Computed values

Crystal; Symmetry; Case; Functional; Remark; Result
CoCu2Ga2PtZr2; P-4m2, tetragonal; -; PBEsol; -; minimum optical phonon frequency ω_min at the Γ point (imaginary modes negative) 44.56 1/cm
AgAuO2Sn; C2/c, monoclinic; -; LDA; doubtful: it relaxed to a cell whose proportions differ from the given one's by over 8%; minimum optical phonon frequency ω_min at the Γ point (imaginary modes negative) 23.78 1/cm
Ba4AsO6; R-3c; -; PBEsol; -; minimum optical phonon frequency ω_min at the Γ point (imaginary modes negative) -436.8 1/cm
Ca2TaCo4Si3; P-4m2; -; SevenNet-0 (machine-learned potential); -; minimum optical phonon frequency ω_min at the Γ point (imaginary modes negative) 73.28 1/cm
Ga4P3F3; Cm; -; SevenNet-0 (machine-learned potential); -; minimum optical phonon frequency ω_min at the Γ point (imaginary modes negative) 61.57 1/cm
Bi8CoRh2Zn; I4/mmm, tetragonal; -; HSE06; -; minimum optical phonon frequency ω_min at the Γ point (imaginary modes negative) 41.88 1/cm
Sc2GaAl3; R-3m; -; PET-MAD-S 1.6 (machine-learned potential); -; minimum optical phonon frequency ω_min at the Γ point (imaginary modes negative) 134.3 1/cm
AsBGaP; R3m, rhombohedral; -1.2% (0001) biaxial strain; BEEF-vdW; -; minimum optical phonon frequency ω_min at the Γ point (imaginary modes negative) 99.85 1/cm
ordered Cd0.125Mg0.375Zn0.5Se; P3m1, trigonal; -; PET-OMAD-S (machine-learned potential); -; minimum optical phonon frequency ω_min at the Γ point (imaginary modes negative) 18.71 1/cm
AgAuIn3; P2/m; -; MACE-MPA-0 (machine-learned potential); -; minimum optical phonon frequency ω_min at the Γ point (imaginary modes negative) 12.22 1/cm
AlMo8NiTa2; P-1, triclinic; -; EAM (force field); -; minimum optical phonon frequency ω_min at the Γ point (imaginary modes negative) 98.35 1/cm
CaN2O8Ti; C2/m, monoclinic; -; MACE-MPA-0 (machine-learned potential); -; minimum optical phonon frequency ω_min at the Γ point (imaginary modes negative) -113.0 1/cm
AsGdO2S; Cm, monoclinic; -; SevenNet-l3i5 (machine-learned potential); -; minimum optical phonon frequency ω_min at the Γ point (imaginary modes negative) 55.28 1/cm
AlCaF6; Fm-3m, cubic; -; PET-MAD-S 1.6 (machine-learned potential); -; minimum optical phonon frequency ω_min at the Γ point (imaginary modes negative) -47.48 1/cm
Ba2GaMg6Si2; Cm, monoclinic; -; SevenNet-l3i5 (machine-learned potential); -; minimum optical phonon frequency ω_min at the Γ point (imaginary modes negative) 44.30 1/cm
Cd3HgSSe3; Pm; -; PBEsol; -; "minimum optical phonon frequency ω_min at the Γ point (imaginary modes negative) 22.26 1/cm; photon energy at which the absorption coefficient reaches 10 μm⁻¹ 2.006 eV; reflectivity at 589 nm 25.55 %; 589 nm refractive index 2.943; Im(ñ) at 589 nm 0.515; 193 nm refractive index 1.957"